Relaxed structures from a DFT study of Nb substituting for Rh at the Σ5 (310)[001] symmetric tilt grain boundary in CsCl-type RhAl

They can include metastable forms and reference structures, such as a clean host or a free molecule. Learned potentials proposed many of the starting structures, and made any amorphous part.

A slab (Al78NbRh77), relaxed in r2SCAN with the first 24 atoms held:
156
Lattice="8.9356 0 0 0 9.419 0 0 0 38.47" pbc="T T F"
Al 1.491 3.22 15.878
Al 4.47 3.22 15.878
Al 7.448 3.22 15.878
Rh 0.002 1.298 16.538
Rh 2.98 1.298 16.538
Rh 5.959 1.298 16.538
Al 1.491 6.065 16.52
Al 4.47 6.065 16.52
Al 7.448 6.065 16.52
Rh 0.002 4.334 17.822
Rh 2.98 4.334 17.822
Rh 5.959 4.334 17.822
Al 1.491 8.882 17.813
Al 4.47 8.882 17.813
Al 7.448 8.882 17.813
Rh 0.002 1.294 19.109
Rh 2.98 1.294 19.109
Rh 5.959 1.294 19.109
Al 1.491 6.041 19.126
Al 4.47 6.041 19.126
Al 7.448 6.041 19.126
Al 1.491 3.213 19.758
Al 4.47 3.213 19.758
Al 7.448 3.213 19.758
Al 1.529 3.06 6.374
Al 7.412 3.061 6.373
Al 4.47 3.163 6.517
Rh 5.949 1.344 7.349
Rh 0.002 1.369 7.344
Rh 2.991 1.344 7.35
Nb 0.002 4.706 7.941
Al 4.47 8.848 8.099
Al 1.474 8.858 8.098
Al 7.466 8.859 8.098
Rh 2.89 4.214 8.174
Rh 6.049 4.214 8.174
Al 1.476 2.37 9.095
Al 4.47 2.367 9.112
Al 7.463 2.37 9.095
Rh 0.002 7.012 9.112
Rh 2.967 7.09 9.124
Rh 5.972 7.089 9.124
Al 4.469 5.202 9.925
Rh 0.002 0.472 10.091
Rh 2.978 0.468 10.082
Rh 5.961 0.468 10.081
Al 1.556 5.216 10.107
Al 7.383 5.216 10.107
Al 4.47 7.97 10.937
Rh 0.002 3.333 10.953
Rh 2.994 3.294 10.999
Rh 5.946 3.294 10.999
Al 1.501 7.984 10.951
Al 7.438 7.984 10.951
Al 1.488 1.411 11.93
Al 4.47 1.392 11.938
Al 7.451 1.411 11.93
Rh 0.002 6.117 11.988
Rh 2.997 6.093 11.998
Rh 5.942 6.093 11.998
Al 1.491 4.197 12.872
Al 4.47 4.191 12.877
Al 7.448 4.197 12.872
Rh 0.002 8.925 12.862
Rh 2.982 8.918 12.864
Rh 5.957 8.918 12.864
Rh 0.001 2.346 13.799
Rh 2.979 2.339 13.812
Rh 5.96 2.339 13.813
Al 1.494 7.049 13.842
Al 7.446 7.049 13.842
Al 4.47 7.053 13.856
Al 1.49 0.437 14.751
Al 4.469 0.437 14.754
Al 7.449 0.437 14.751
Rh 0.002 5.09 14.778
Rh 2.98 5.087 14.787
Rh 5.959 5.087 14.786
Rh 0.002 7.951 15.736
Rh 2.979 7.952 15.742
Rh 5.961 7.952 15.741
Rh 0.001 7.934 19.902
Rh 2.98 7.934 19.903
Rh 5.958 7.934 19.903
Al 1.491 0.421 20.874
Al 4.469 0.421 20.874
Al 7.448 0.421 20.874
Rh 0.001 5.079 20.886
Rh 2.98 5.079 20.886
Rh 5.959 5.079 20.886
Rh 0.001 2.322 21.838
Rh 2.98 2.322 21.838
Rh 5.958 2.322 21.838
Al 1.491 7.028 21.795
Al 4.469 7.028 21.795
Al 7.448 7.028 21.795
Al 1.491 4.174 22.772
Al 4.47 4.174 22.772
Al 7.448 4.174 22.772
Rh 0.002 8.909 22.781
Rh 2.98 8.909 22.781
Rh 5.959 8.909 22.781
Al 1.491 1.39 23.69
Al 4.47 1.39 23.69
Al 7.448 1.39 23.69
Rh 0.002 6.085 23.698
Rh 2.981 6.085 23.698
Rh 5.959 6.085 23.698
Al 1.491 7.976 24.649
Al 4.47 7.977 24.649
Al 7.448 7.976 24.649
Rh 0.002 3.261 24.662
Rh 2.981 3.261 24.662
Rh 5.959 3.261 24.662
Rh 0.002 0.459 25.596
Rh 2.98 0.459 25.596
Rh 5.959 0.459 25.596
Al 1.491 5.152 25.598
Al 4.47 5.152 25.598
Al 7.448 5.152 25.598
Rh 0.002 7.048 26.518
Rh 2.98 7.049 26.519
Rh 5.959 7.049 26.519
Al 1.491 2.329 26.576
Al 4.47 2.329 26.576
Al 7.448 2.329 26.576
Rh 0.002 4.203 27.451
Rh 2.981 4.203 27.451
Rh 5.959 4.203 27.451
Al 1.491 8.969 27.481
Al 4.47 8.969 27.481
Al 7.448 8.969 27.481
Al 1.491 6.104 28.411
Al 4.47 6.103 28.411
Al 7.448 6.103 28.411
Rh 0.003 1.448 28.512
Rh 2.981 1.448 28.512
Rh 5.96 1.448 28.512
Rh 0.002 8.018 29.274
Rh 2.981 8.018 29.274
Rh 5.959 8.018 29.274
Al 1.491 3.328 29.483
Al 4.47 3.328 29.483
Al 7.448 3.328 29.483
Rh 0.001 5.221 30.193
Rh 2.98 5.221 30.193
Rh 5.958 5.221 30.193
Al 1.492 0.411 30.344
Al 4.47 0.411 30.344
Al 7.449 0.411 30.344
Al 1.491 6.961 31.217
Al 4.47 6.961 31.217
Al 7.448 6.961 31.217
Rh 0.002 8.766 31.982
Rh 2.981 8.766 31.982
Rh 5.959 8.766 31.982

A slab (Al78NbRh77), relaxed in r2SCAN with the first 24 atoms held:
156
Lattice="8.9356 0 0 0 9.419 0 0 0 38.47" pbc="T T F"
Al 1.491 3.22 15.878
Al 4.47 3.22 15.878
Al 7.448 3.22 15.878
Rh 0.002 1.298 16.538
Rh 2.98 1.298 16.538
Rh 5.959 1.298 16.538
Al 1.491 6.065 16.52
Al 4.47 6.065 16.52
Al 7.448 6.065 16.52
Rh 0.002 4.334 17.822
Rh 2.98 4.334 17.822
Rh 5.959 4.334 17.822
Al 1.491 8.882 17.813
Al 4.47 8.882 17.813
Al 7.448 8.882 17.813
Rh 0.002 1.294 19.109
Rh 2.98 1.294 19.109
Rh 5.959 1.294 19.109
Al 1.491 6.041 19.126
Al 4.47 6.041 19.126
Al 7.448 6.041 19.126
Al 1.491 3.213 19.758
Al 4.47 3.213 19.758
Al 7.448 3.213 19.758
Al 7.448 3.161 6.392
Al 1.539 3.201 6.473
Al 4.423 3.202 6.473
Nb 7.448 6.157 7.233
Rh 2.981 1.378 7.322
Rh 0.018 1.462 7.325
Rh 5.942 1.461 7.324
Rh 5.975 4.333 8.114
Rh 8.922 4.334 8.112
Al 1.496 8.907 8.066
Al 4.464 8.906 8.065
Al 7.449 9.015 8.063
Rh 2.98 4.247 8.198
Rh 5.986 7.098 9.041
Rh 8.91 7.097 9.042
Al 1.526 2.353 9.122
Al 4.435 2.352 9.122
Al 7.448 2.379 9.102
Rh 2.98 7.128 9.132
Al 1.501 5.232 9.995
Al 4.459 5.232 9.995
Rh 0.006 0.456 10.059
Rh 2.98 0.479 10.082
Rh 5.954 0.455 10.058
Al 7.448 5.193 10.076
Rh 0.009 3.303 10.969
Rh 2.981 3.312 11.006
Rh 5.952 3.302 10.969
Al 1.518 7.99 10.972
Al 4.442 7.99 10.972
Al 7.448 7.986 10.958
Al 1.493 1.407 11.941
Al 4.467 1.407 11.94
Al 7.448 1.405 11.927
Rh 0.011 6.107 11.955
Rh 2.981 6.091 11.981
Rh 5.95 6.106 11.955
Al 1.489 4.197 12.877
Al 4.472 4.197 12.877
Al 7.448 4.197 12.871
Rh 0.002 8.923 12.852
Rh 2.98 8.924 12.872
Rh 5.958 8.922 12.852
Rh 2.98 2.34 13.814
Rh 5.961 2.338 13.803
Rh 8.935 2.339 13.803
Al 1.492 7.046 13.845
Al 4.469 7.046 13.845
Al 7.448 7.045 13.836
Al 1.488 0.437 14.758
Al 4.472 0.436 14.758
Al 7.448 0.435 14.755
Rh 0.001 5.091 14.771
Rh 2.98 5.089 14.781
Rh 5.96 5.09 14.771
Rh 0.001 7.95 15.731
Rh 2.981 7.95 15.741
Rh 5.96 7.95 15.731
Rh 0.001 7.935 19.903
Rh 2.979 7.935 19.902
Rh 5.959 7.935 19.903
Al 1.491 0.422 20.875
Al 4.47 0.422 20.875
Al 7.448 0.422 20.875
Rh 0.001 5.082 20.89
Rh 2.98 5.08 20.886
Rh 5.959 5.08 20.887
Rh 0.002 2.322 21.831
Rh 2.98 2.325 21.838
Rh 5.958 2.325 21.838
Al 1.49 7.031 21.796
Al 4.47 7.031 21.795
Al 7.449 7.031 21.796
Al 1.49 4.176 22.771
Al 4.47 4.178 22.772
Al 7.449 4.176 22.771
Rh 0.002 8.913 22.788
Rh 2.98 8.91 22.781
Rh 5.96 8.911 22.782
Al 1.491 1.393 23.69
Al 4.47 1.393 23.691
Al 7.448 1.393 23.69
Rh 0.002 6.089 23.703
Rh 2.98 6.089 23.696
Rh 5.96 6.089 23.697
Rh 0.002 3.258 24.652
Rh 2.98 3.267 24.663
Rh 5.959 3.267 24.663
Al 1.488 7.979 24.656
Al 4.47 7.978 24.655
Al 7.451 7.979 24.657
Rh 0.002 0.465 25.616
Rh 2.978 0.463 25.592
Rh 5.961 0.463 25.592
Al 1.49 5.159 25.594
Al 4.47 5.164 25.59
Al 7.449 5.159 25.594
Rh 0.001 7.049 26.533
Rh 2.974 7.052 26.52
Rh 5.965 7.053 26.52
Al 1.49 2.335 26.578
Al 4.47 2.335 26.576
Al 7.45 2.335 26.578
Rh 2.982 4.215 27.446
Rh 5.957 4.215 27.446
Rh 0.002 4.23 27.455
Al 1.489 8.982 27.486
Al 4.47 8.972 27.473
Al 7.45 8.982 27.486
Al 4.47 6.118 28.388
Rh 2.987 1.442 28.502
Rh 5.953 1.442 28.502
Al 1.451 6.075 28.465
Al 7.488 6.074 28.465
Rh 0.002 1.524 28.578
Rh 0.002 8.006 29.258
Rh 2.978 8.015 29.266
Rh 5.962 8.015 29.267
Al 1.525 3.39 29.424
Al 7.413 3.39 29.424
Al 4.469 3.298 29.508
Rh 3.001 5.222 30.173
Rh 5.937 5.222 30.174
Al 1.491 0.416 30.351
Al 4.47 0.403 30.357
Al 7.448 0.416 30.351
Al 1.517 6.937 31.136
Al 7.422 6.936 31.136
Al 4.469 6.957 31.238
Rh 0.002 8.662 31.965
Rh 2.966 8.749 31.981
Rh 5.974 8.748 31.98

A slab (Al78NbRh77), relaxed in r2SCAN with the first 24 atoms held:
156
Lattice="8.9356 0 0 0 9.419 0 0 0 38.47" pbc="T T F"
Al 1.491 3.22 15.878
Al 4.47 3.22 15.878
Al 7.448 3.22 15.878
Rh 0.002 1.298 16.538
Rh 2.98 1.298 16.538
Rh 5.959 1.298 16.538
Al 1.491 6.065 16.52
Al 4.47 6.065 16.52
Al 7.448 6.065 16.52
Rh 0.002 4.334 17.822
Rh 2.98 4.334 17.822
Rh 5.959 4.334 17.822
Al 1.491 8.882 17.813
Al 4.47 8.882 17.813
Al 7.448 8.882 17.813
Rh 0.002 1.294 19.109
Rh 2.98 1.294 19.109
Rh 5.959 1.294 19.109
Al 1.491 6.041 19.126
Al 4.47 6.041 19.126
Al 7.448 6.041 19.126
Al 1.491 3.213 19.758
Al 4.47 3.213 19.758
Al 7.448 3.213 19.758
Al 1.492 3.185 6.507
Al 4.47 3.185 6.507
Al 7.449 3.185 6.507
Rh 0.002 1.375 7.342
Rh 2.98 1.375 7.342
Rh 5.959 1.375 7.342
Al 1.491 8.89 8.113
Al 4.469 8.891 8.114
Al 7.448 8.89 8.113
Rh 0.002 4.238 8.2
Rh 2.981 4.238 8.2
Rh 5.96 4.238 8.2
Al 1.491 2.374 9.122
Al 4.47 2.374 9.122
Al 7.448 2.374 9.122
Rh 0.001 7.111 9.134
Rh 2.979 7.111 9.134
Rh 5.958 7.111 9.134
Al 1.491 5.228 9.982
Al 4.47 5.228 9.982
Al 7.448 5.228 9.982
Rh 0.001 0.484 10.089
Rh 2.98 0.484 10.089
Rh 5.958 0.484 10.089
Al 1.491 7.982 10.946
Al 4.469 7.982 10.946
Al 7.448 7.982 10.946
Rh 0.002 3.311 11.01
Rh 2.981 3.311 11.01
Rh 5.959 3.311 11.01
Al 1.491 1.413 11.94
Al 4.469 1.413 11.94
Al 7.448 1.413 11.94
Rh 0.002 6.097 11.977
Rh 2.98 6.097 11.978
Rh 5.958 6.097 11.977
Al 1.491 4.204 12.873
Al 4.469 4.204 12.872
Al 7.448 4.204 12.872
Rh 0.001 8.923 12.862
Rh 2.98 8.923 12.862
Rh 5.958 8.923 12.862
Rh 0.001 2.344 13.82
Rh 2.98 2.344 13.82
Rh 5.958 2.344 13.82
Al 1.491 7.048 13.834
Al 4.469 7.048 13.834
Al 7.448 7.048 13.834
Al 1.491 0.436 14.751
Al 4.469 0.437 14.751
Al 7.448 0.437 14.751
Rh 0.001 5.091 14.782
Rh 2.98 5.091 14.783
Rh 5.959 5.091 14.782
Rh 0.002 7.951 15.736
Rh 2.98 7.951 15.736
Rh 5.959 7.951 15.736
Rh 0.001 7.935 19.902
Rh 2.979 7.935 19.902
Rh 5.959 7.936 19.903
Al 1.49 0.422 20.875
Al 4.469 0.422 20.875
Al 7.448 0.423 20.875
Rh 0.002 5.079 20.885
Rh 2.98 5.081 20.887
Rh 5.959 5.081 20.888
Rh 0.001 2.323 21.842
Rh 2.979 2.323 21.838
Rh 5.959 2.323 21.838
Al 1.49 7.031 21.794
Al 4.469 7.032 21.796
Al 7.448 7.031 21.795
Al 1.491 4.176 22.771
Al 4.469 4.177 22.771
Al 7.448 4.176 22.771
Rh 0.002 8.911 22.785
Rh 2.978 8.912 22.782
Rh 5.961 8.912 22.782
Al 1.491 1.391 23.697
Al 4.469 1.391 23.693
Al 7.448 1.391 23.697
Rh 0.002 6.088 23.698
Rh 2.979 6.092 23.7
Rh 5.96 6.092 23.7
Al 4.469 7.989 24.646
Rh 0.002 3.268 24.671
Rh 2.979 3.264 24.657
Rh 5.96 3.264 24.657
Al 1.486 7.981 24.657
Al 7.453 7.981 24.657
Rh 0.002 0.463 25.61
Rh 2.978 0.458 25.604
Rh 5.961 0.458 25.604
Al 1.491 5.162 25.593
Al 4.469 5.165 25.586
Al 7.448 5.162 25.593
Rh 2.989 7.065 26.519
Rh 5.949 7.065 26.52
Al 1.485 2.329 26.584
Al 4.469 2.318 26.555
Al 7.454 2.329 26.584
Rh 0.002 7.062 26.556
Rh 2.998 4.202 27.434
Rh 5.941 4.202 27.434
Rh 0.002 4.211 27.466
Al 1.479 8.983 27.509
Al 4.469 8.961 27.525
Al 7.46 8.983 27.51
Al 1.568 6.058 28.353
Al 4.47 6.148 28.434
Al 7.371 6.058 28.353
Rh 2.993 1.463 28.506
Rh 5.947 1.463 28.506
Rh 0.002 1.458 28.57
Rh 2.919 8.039 29.308
Rh 6.02 8.039 29.309
Al 1.505 3.377 29.437
Al 7.434 3.376 29.436
Al 4.469 3.341 29.492
Nb 0.002 7.923 29.704
Rh 2.981 5.226 30.207
Rh 5.957 5.225 30.208
Rh 0.001 5.356 30.216
Al 4.47 0.401 30.353
Al 1.622 0.645 30.453
Al 7.317 0.645 30.453
Al 4.469 6.987 31.25
Al 1.696 6.761 31.628
Al 7.243 6.76 31.629
Rh 0.001 8.718 31.895
Rh 2.987 8.802 32.039
Rh 5.952 8.801 32.039

A slab (Al78NbRh77, net moment 1 μB), relaxed in r2SCAN with the first 24 atoms held:
156
Lattice="8.9356 0 0 0 9.419 0 0 0 38.47" pbc="T T F"
Al 1.491 3.22 15.878
Al 4.47 3.22 15.878
Al 7.448 3.22 15.878
Rh 0.002 1.298 16.538
Rh 2.98 1.298 16.538
Rh 5.959 1.298 16.538
Al 1.491 6.065 16.52
Al 4.47 6.065 16.52
Al 7.448 6.065 16.52
Rh 0.002 4.334 17.822
Rh 2.98 4.334 17.822
Rh 5.959 4.334 17.822
Al 1.491 8.882 17.813
Al 4.47 8.882 17.813
Al 7.448 8.882 17.813
Rh 0.002 1.294 19.109
Rh 2.98 1.294 19.109
Rh 5.959 1.294 19.109
Al 1.491 6.041 19.126
Al 4.47 6.041 19.126
Al 7.448 6.041 19.126
Al 1.491 3.213 19.758
Al 4.47 3.213 19.758
Al 7.448 3.213 19.758
Al 1.546 3.062 6.379
Al 7.393 3.062 6.377
Al 4.47 3.156 6.512
Rh 0.001 1.381 7.342
Rh 2.991 1.337 7.352
Rh 5.948 1.338 7.351
Nb 0.001 4.708 7.935
Al 4.47 8.845 8.102
Al 1.471 8.859 8.099
Al 7.468 8.86 8.099
Rh 2.908 4.21 8.175
Rh 6.032 4.21 8.175
Al 1.479 2.374 9.097
Al 4.47 2.362 9.115
Al 7.46 2.374 9.097
Rh 0.002 7.018 9.116
Rh 2.967 7.088 9.125
Rh 5.972 7.088 9.125
Al 4.469 5.203 9.932
Rh 0.002 0.476 10.087
Rh 2.977 0.467 10.083
Rh 5.961 0.467 10.083
Al 1.556 5.213 10.098
Al 7.383 5.214 10.099
Al 4.47 7.969 10.937
Rh 0.002 3.333 10.953
Rh 2.994 3.293 11.002
Rh 5.946 3.293 11.002
Al 1.501 7.984 10.951
Al 7.438 7.984 10.951
Al 1.488 1.411 11.93
Al 4.469 1.391 11.939
Al 7.451 1.411 11.93
Rh 0.002 6.115 11.987
Rh 2.996 6.092 11.997
Rh 5.943 6.092 11.997
Al 1.491 4.197 12.872
Al 4.47 4.191 12.878
Al 7.448 4.197 12.872
Rh 0.001 8.925 12.86
Rh 2.982 8.918 12.864
Rh 5.957 8.918 12.864
Rh 0.001 2.345 13.8
Rh 2.979 2.338 13.814
Rh 5.96 2.338 13.814
Al 1.493 7.049 13.842
Al 7.446 7.049 13.841
Al 4.47 7.052 13.854
Al 1.49 0.437 14.751
Al 4.469 0.437 14.755
Al 7.449 0.437 14.751
Rh 0.002 5.089 14.778
Rh 2.98 5.087 14.786
Rh 5.959 5.087 14.786
Rh 0.002 7.951 15.736
Rh 2.979 7.952 15.742
Rh 5.961 7.952 15.741
Rh 0.001 7.934 19.902
Rh 2.98 7.934 19.903
Rh 5.958 7.934 19.903
Al 1.491 0.421 20.874
Al 4.469 0.422 20.874
Al 7.448 0.421 20.874
Rh 0.001 5.079 20.887
Rh 2.98 5.079 20.886
Rh 5.959 5.079 20.887
Rh 0.002 2.323 21.838
Rh 2.98 2.323 21.838
Rh 5.959 2.323 21.838
Al 1.491 7.028 21.795
Al 4.469 7.028 21.795
Al 7.448 7.028 21.795
Al 1.491 4.175 22.772
Al 4.47 4.175 22.772
Al 7.448 4.175 22.772
Rh 0.002 8.91 22.781
Rh 2.98 8.91 22.781
Rh 5.959 8.91 22.781
Al 1.491 1.391 23.69
Al 4.47 1.391 23.69
Al 7.448 1.391 23.69
Rh 0.002 6.085 23.698
Rh 2.981 6.085 23.698
Rh 5.959 6.085 23.698
Al 1.491 7.977 24.649
Al 4.47 7.978 24.649
Al 7.448 7.977 24.649
Rh 0.002 3.262 24.662
Rh 2.981 3.262 24.662
Rh 5.959 3.262 24.662
Rh 0.002 0.46 25.596
Rh 2.98 0.46 25.596
Rh 5.959 0.46 25.596
Al 1.491 5.153 25.598
Al 4.47 5.153 25.598
Al 7.448 5.153 25.598
Rh 0.002 7.05 26.519
Rh 2.98 7.05 26.519
Rh 5.959 7.05 26.519
Al 1.491 2.331 26.576
Al 4.47 2.331 26.576
Al 7.448 2.331 26.576
Rh 0.002 4.205 27.451
Rh 2.981 4.205 27.451
Rh 5.959 4.205 27.451
Al 1.491 8.97 27.481
Al 4.47 8.97 27.481
Al 7.448 8.97 27.481
Al 1.491 6.105 28.411
Al 4.47 6.105 28.411
Al 7.448 6.105 28.411
Rh 0.003 1.449 28.512
Rh 2.981 1.449 28.512
Rh 5.96 1.449 28.512
Rh 0.002 8.019 29.274
Rh 2.981 8.019 29.274
Rh 5.959 8.019 29.274
Al 1.491 3.329 29.484
Al 4.47 3.329 29.483
Al 7.448 3.329 29.484
Rh 0.001 5.222 30.193
Rh 2.98 5.222 30.193
Rh 5.958 5.222 30.193
Al 1.492 0.413 30.344
Al 4.47 0.413 30.344
Al 7.449 0.413 30.344
Al 1.491 6.962 31.217
Al 4.47 6.962 31.217
Al 7.448 6.962 31.217
Rh 0.002 8.768 31.982
Rh 2.981 8.768 31.982
Rh 5.959 8.768 31.982
